Calculated properties

At the r²SCAN+rVV10 level, ScBi3As4 [Pc] shows a volume of 26.3 Å³ per atom.

At the r²SCAN level, orthorhombic NbO5Y2 [P2_12_12_1, #19] shows a calculated least direct gap of 0.52 eV.

At the r²SCAN+rVV10 level, trigonal La2O7W [P3, #143] shows a magnetic moment of 0.00 μB per atom.

According to r²SCAN, monoclinic BeO3Si [C2/m, #12] has a magnetic moment of 0.00 μB per atom.

At the vdW-DF3-opt2 level, rhombohedral S2Sb2Te [R3m, #160] shows a volume of 26.6 Å³ per atom.

According to PBEsol, the (100) surface plane of tetragonal Co2NbSn [I4/mmm, #139] has a work function of 4.41 eV.

At the r²SCAN+rVV10 level, monoclinic BeN2Sn2 [Pm, #6] shows a formation energy of -0.38 eV per atom.

According to r²SCAN, CsRb3Au4 [R-3m] has a density of 6.86 g/cm³, an energy above competing phases of 20 meV/atom and a cohesive energy of 2.39 eV/atom.

According to r²SCAN, Ba2Sb2Te5 [P21/c] has a bulk modulus of 19 GPa.

According to r²SCAN, Au4ZrO4 [C2/c] has a formation energy of -1.10 eV per atom.

According to r²SCAN+rVV10, monoclinic Rh2S5Zr [C2/m, #12] has a magnetic moment of 0.00 μB per atom.

According to r²SCAN+U, monoclinic Fe2O19Ti8 [C2/m, #12] has a bulk modulus of 224 GPa.

At the r²SCAN+rVV10 level, monoclinic InPt2ScTe5 [Pm, #6] (spin-paired calculation) shows a density of 8.13 g/cm³, a cohesive energy of 4.10 eV/atom and a states at Fermi level of 0.361 per eV per atom.

According to LAK, monoclinic Na2P3Rb3Si [P2_1/c, #14] has a volume of 27.4 Å³ per atom.

At the r²SCAN level, AgGaI4 [I-4] shows a volume of 41.3 Å³ per atom.

At the r²SCAN+rVV10 level, monoclinic CuF8W [P2_1, #4] shows a volume of 13.8 Å³ per atom.